First-principles data

Task: estimate the HSE06 on r2SCAN geometries result for an In atom (bonded to 5 O; to 4 O without the defect; 2.76 Å from the defect) at an O vacancy holding two H (charge +2; as one H on metal and a hydroxyl; the missing O was bonded to 1 In, 1 Ga and 1 Zn; nearest metals Ga at 2.0 Å, In at 2.2 Å, Zn at 2.2 Å, Ga at 3.2 Å and Ga at 3.8 Å) in In-Ga-Zn oxide (amorphous, 1:4:1 metal atomic ratio) (remark: such values missed their lab check, which had only other elements; a learned potential made the glass).
Answer: quadrupole coupling C_Q of ¹¹⁵In 197 MHz

Task: estimate the RPBE ΔSCF on r2SCAN+rVV10 geometries result for a C atom (bonded to 3 H and N; one of 2 alike) of intact adsorbed SiH3(NMe2) on bare TiN(100) surface (areal coverage of 0.86 per square nanometer) (remark: not checked against measurements; the hole is probably overscreened in this small cell).
Answer: core-level C 1s binding-energy shift (relative to C bonded to 3 H and N in gaseous SiH3(NMe2), after adding the adsorbate-free surface's work function) -2.25 eV

Q: What does harmonic transition-state theory on optB88-vdW//rev-vdW-DF2 give for the dissociation of adsorbed MoOCl₄ into adsorbed MoOCl₃ and Cl on Cl-precovered Mo(321) (7.2 Cl atoms per nm²) (supercell area of 1.11 nm²) (remark: the same calculation in rev-vdW-DF2 missed its lab check on clean surfaces' barriers; an adsorbed state may be short-lived; it may split as it lands; the saddle has no imaginary mode on a rigid slab; the layer rearranges into a higher form than its reference, and a lower one may exist; may be too fast, as any rise to the separated fragments isn't counted)?
A: The log10 of the forward rate constant in s⁻¹ (200 °C) is 11.9, the log10 of the forward rate constant in s⁻¹ (300 °C) is 12.1 and the log10 of the forward rate constant in s⁻¹ (400 °C) is 12.3.

Q: What does HSE06 give for interstitial Ga atom in the vicinity of the a-HfO₂/a-In₃GaZn₂O₈ interface (0.6 Å into the amorphous In3GaZn2O8 from interface 2, bonded to 6 O at charge +3) (remark: one site in one model; shallow levels aren't counted; includes a wider rearrangement of the stack)?
A: The stable charge across the gap of amorphous In3GaZn2O8 is 3 e.

Q: What does rev-vdW-DF2 give for the CH₃CHCH₂ adsorbate on a Sc/Si-terminated ScSi(010) slab (bulk axes c < a < b) (remark: this method missed its lab check on binding energies)?
A: The harmonic free energy of adsorption at 10 Pa (200 °C) is 0.42 eV, the harmonic free energy of adsorption at 10 Pa (300 °C) is 0.68 eV and the harmonic free energy of adsorption at 10 Pa (400 °C) is 0.94 eV.

Q: What does PBEsol give for Co in #225 (sheared along [112̄] on (111), cell otherwise free to relax) (remark: past the first instability in PBEsol)?
A: The volume change (at 10.5% shear strain) is 0.4 %, the volume change (at 12.2% shear strain) is 0.4 %, the volume change (at 14% shear strain) is 0.6 %, the volume change (at 15.7% shear strain) is 0.7 %, the volume change (at 17.5% shear strain) is 0.8 % and the volume change (at 21% shear strain) is 1.0 %.

Q: What does DD-r2SCAN give for a Zn-for-In substitution complexed with a Mo-for-In substitution in bixbyite In₂O₃ in #206 (energetically preferred configuration in each charge state) (remark: not checked against measurements)?
A: The transition level above valence band (+2/+1) is 2.25 eV, the pressure coefficient of the transition level's height above the valence band (+2/+1) is -10 meV/GPa and the pressure coefficient of the transition level's depth below the conduction band (+2/+1) is 46 meV/GPa.

Q: What does transition-state theory on r2SCAN+rVV10 give for the reaction Si-O + HCl → Si-Cl + H-O of one molecule with one Si-O bond in non-crystalline SiOₓ of composition x = 1.75 (Si₄₀O₇₀ cell) (single typical site: bond length 1.62 Å, Si under attack with 4 O neighbors, departing O with 2 Si neighbors and a bond angle of 127°) (remark: not checked against measurements; the glass is a bond-switching model; rough, as the saddle's unstable mode wasn't resolved; no tunnelling or back reaction)?
A: The log10 of the prefactor in s⁻¹ (including the zero-point term, 25 °C) is 10.8, the log10 of the rate constant in s⁻¹ (once the molecule is beside the bond, 400 °C) is -2.8, the log10 of the rate per bond in s⁻¹ (in equilibrium with the gas at 1 bar, 400 °C) is -7.7, the log10 of the prefactor in s⁻¹ (including the zero-point term, 400 °C) is 11.0, the log10 of the rate constant in s⁻¹ (once the molecule is beside the bond, 900 °C) is 3.1 and the log10 of the rate per bond in s⁻¹ (in equilibrium with the gas at 1 bar, 900 °C) is -2.2.